DFT results

| Compound | Symmetry | observed | Functional | Result |
|---|---|---|---|---|
| Li5NdCu2 | Cmmm, #65 | - | r2SCAN meta-GGA | mean atomic volume 19.5 A^3/atom |
| LaIrSiP | P4/nmm, #129 | - | r2SCAN meta-GGA | enthalpy of formation -0.82 eV per atom |
| TaON (tantalum oxide nitride) | Pnma, #62 | TaON (phase not stated): band gap = 2.4 eV (approximate) | HSE06 hybrid DFT | computed electronic band gap 3.20 eV |
| MgMn4Te5 | I-4 | - | r²SCAN+rVV10 | enthalpy of formation -0.63 eV per atom |
| BaLa2Sb4 | R-3m, #166 | - | r2SCAN meta-GGA | magnetic moment 0.00 μ_B/atom |
| ZrCoGa | P-62m, #189 | - | r2SCAN meta-GGA | bulk modulus B0 144 GPa |
| K6BiH2Br | Pmn2_1, #31 | - | r2SCAN meta-GGA | high-frequency dielectric constant ε∞ (r2SCAN) 4.25 |
| LiV3S6 | P-1, #2 | - | r2SCAN meta-GGA | mean atomic volume 17.9 A^3/atom |